Formula & Space group & Theory & Result \\
\hline
Ce$_3$Au$_3$Sb$_4$ & I-43d, cubic & r²SCAN+rVV10 & principal component of the electric field gradient at the gold site -2.31 ×10²¹ V/m²; Au quadrupolar asymmetry parameter η$_Q$ 0.36; size of the Au NMR quadrupolar coupling C$_Q$ 30.6 MHz; highest Au NQR frequency 15.6 MHz \\
Sc$_3$IrC$_4$ & Immm, orthorhombic & r2SCAN meta-GGA & principal component of the electric field gradient at the iridium site 23.5 ×10²¹ V/m²; Ir quadrupolar asymmetry parameter η$_Q$ 0.20; size of the Ir NMR quadrupolar coupling C$_Q$ 464 MHz; highest Ir NQR frequency 233 MHz \\
PdPtZn$_2$ & P4/mmm, tetragonal & r2SCAN meta-GGA & principal component of the electric field gradient at the platinum site 15.2 ×10²¹ V/m²; Pt quadrupolar asymmetry parameter η$_Q$ 0.00 \\
PtInGe & C2/m, monoclinic & r2SCAN meta-GGA & principal component of the electric field gradient at the platinum site 9.80 ×10²¹ V/m²; Pt quadrupolar asymmetry parameter η$_Q$ 0.46 \\
Pd$_2$Ag$_3$Au & Cmmm, orthorhombic & r2SCAN meta-GGA & principal component of the electric field gradient at the gold site 8.98 ×10²¹ V/m²; Au quadrupolar asymmetry parameter η$_Q$ 0.02 \\
Na$_2$MnOsO$_6$ & I4/m, tetragonal & r²SCAN+U & principal component of the electric field gradient at the manganese site -1.69 ×10²¹ V/m² \\
MgZrPt$_2$Zn$_2$ & P-3m1, trigonal & r2SCAN meta-GGA & principal component of the electric field gradient at the platinum site 28.9 ×10²¹ V/m²; Pt quadrupolar asymmetry parameter η$_Q$ 0.00 \\
La$_2$IrAu & R-3m, rhombohedral & r2SCAN meta-GGA & principal component of the electric field gradient at the lanthanum site 0.04 ×10²¹ V/m²; principal component of the electric field gradient at the iridium site -3.99 ×10²¹ V/m²; Ir quadrupolar asymmetry parameter η$_Q$ 0.00 \\
Sr$_3$Rh$_2$Au$_2$Ge$_4$ & Immm, orthorhombic & r2SCAN meta-GGA & principal component of the electric field gradient at the gold site 39.9 ×10²¹ V/m²; Au quadrupolar asymmetry parameter η$_Q$ 0.10; size of the Au NMR quadrupolar coupling C$_Q$ 528 MHz; highest Au NQR frequency 264 MHz \\
Mn$_2$Au$_3$Al$_3$ & P6$_3$/mcm, hexagonal & r2SCAN meta-GGA & principal component of the electric field gradient at the gold site 21.6 ×10²¹ V/m²; Au quadrupolar asymmetry parameter η$_Q$ 0.55 \\
CaPt$_2$Au$_3$ & P6/mmm, hexagonal & r2SCAN meta-GGA & principal component of the electric field gradient at the gold site 25.7 ×10²¹ V/m²; Au quadrupolar asymmetry parameter η$_Q$ 0.55; size of the Au NMR quadrupolar coupling C$_Q$ 340 MHz; highest Au NQR frequency 179 MHz \\
Ir4Zn & I4/m & r2SCAN meta-GGA & principal component of the electric field gradient at the iridium site 7.37 ×10²¹ V/m²; Ir quadrupolar asymmetry parameter η$_Q$ 0.75; size of the Ir NMR quadrupolar coupling C$_Q$ 145 MHz; highest Ir NQR frequency 79.2 MHz \\
La$_5$RhSb$_2$ & Pnma, orthorhombic & r²SCAN+rVV10 & principal component of the electric field gradient at the rhodium site -6.15 ×10²¹ V/m²; Rh quadrupolar asymmetry parameter η$_Q$ 0.45; principal component of the electric field gradient at the antimony site -5.80 ×10²¹ V/m²; Sb quadrupolar asymmetry parameter η$_Q$ 0.24; size of the Sb NMR quadrupolar coupling C$_Q$ 76.1 MHz; highest Sb NQR frequency 22.6 MHz \\
AuOsBr6 & C2/m & r²SCAN+rVV10 & principal component of the electric field gradient at the gold site 8.06 ×10²¹ V/m²; Au quadrupolar asymmetry parameter η$_Q$ 0.95; size of the Au NMR quadrupolar coupling C$_Q$ 107 MHz; highest Au NQR frequency 60.8 MHz; principal component of the electric field gradient at the osmium site 12.8 ×10²¹ V/m²; Os quadrupolar asymmetry parameter η$_Q$ 0.26 \\
Ac4AuI5 & C2/m & r²SCAN+rVV10 & principal component of the electric field gradient at the gold site 20.1 ×10²¹ V/m²; Au quadrupolar asymmetry parameter η$_Q$ 0.86; size of the Au NMR quadrupolar coupling C$_Q$ 266 MHz; highest Au NQR frequency 148 MHz \\
Sr$_2$Rh$_4$PtSn$_3$ & P-4m2, tetragonal & r2SCAN meta-GGA & principal component of the electric field gradient at the platinum site 1.99 ×10²¹ V/m²; Pt quadrupolar asymmetry parameter η$_Q$ 0.00 \\
Tb$_5$Ir$_4$Ge$_{10}$ & P4/mbm, tetragonal & r2SCAN meta-GGA & principal component of the electric field gradient at the iridium site -8.84 ×10²¹ V/m²; Ir quadrupolar asymmetry parameter η$_Q$ 0.92; size of the Ir NMR quadrupolar coupling C$_Q$ 174 MHz; highest Ir NQR frequency 98.8 MHz \\
PtAu & R-3m, rhombohedral & r2SCAN meta-GGA & principal component of the electric field gradient at the platinum site -7.69 ×10²¹ V/m²; Pt quadrupolar asymmetry parameter η$_Q$ 0.00; principal component of the electric field gradient at the gold site -2.97 ×10²¹ V/m²; Au quadrupolar asymmetry parameter η$_Q$ 0.00; size of the Au NMR quadrupolar coupling C$_Q$ 39.3 MHz; highest Au NQR frequency 19.6 MHz \\
LuIr$_3$B$_2$ & P6/mmm, hexagonal & r2SCAN meta-GGA & principal component of the electric field gradient at the iridium site 17.4 ×10²¹ V/m²; Ir quadrupolar asymmetry parameter η$_Q$ 0.50 \\
Tl$_2$PbHgO$_2$ & P2$_1$/m, monoclinic & r²SCAN+rVV10 & principal component of the electric field gradient at the mercury site -4.90 ×10²¹ V/m²; Hg quadrupolar asymmetry parameter η$_Q$ 0.79; size of the Hg NMR quadrupolar coupling C$_Q$ 45.9 MHz; highest Hg NQR frequency 25.2 MHz \\
Hg2MoF5 & C2/m & r²SCAN+U & principal component of the electric field gradient at the mercury site -16.3 ×10²¹ V/m²; Hg quadrupolar asymmetry parameter η$_Q$ 0.59; size of the Hg NMR quadrupolar coupling C$_Q$ 153 MHz; highest Hg NQR frequency 80.8 MHz; principal component of the electric field gradient at the molybdenum site -2.67 ×10²¹ V/m²; Mo quadrupolar asymmetry parameter η$_Q$ 0.66 \\
MnNiIr$_2$ & P4/mmm, tetragonal & r2SCAN meta-GGA & principal component of the electric field gradient at the iridium site 8.80 ×10²¹ V/m²; Ir quadrupolar asymmetry parameter η$_Q$ 0.07; size of the Ir NMR quadrupolar coupling C$_Q$ 174 MHz; highest Ir NQR frequency 86.9 MHz \\
Sc$_5$Mg$_2$Pt$_2$In & P4/mbm, tetragonal & r2SCAN meta-GGA & principal component of the electric field gradient at the platinum site 24.0 ×10²¹ V/m²; Pt quadrupolar asymmetry parameter η$_Q$ 0.09 \\
HgV$_2$Cl$_4$ & C2/m, monoclinic & r²SCAN+U+rVV10 & principal component of the electric field gradient at the mercury site -5.94 ×10²¹ V/m²; Hg quadrupolar asymmetry parameter η$_Q$ 0.33; size of the Hg NMR quadrupolar coupling C$_Q$ 55.6 MHz; highest Hg NQR frequency 28.3 MHz \\